First-principles data

With ΔSCF with r2SCAN, we obtain for the C_B(-1,-1) C_B(0,0) C_B(1,0) C_N(-1,-1) C_N(1,-1) C_N(1,0) defect in hBN a triplet above the ground state of 1.23 eV.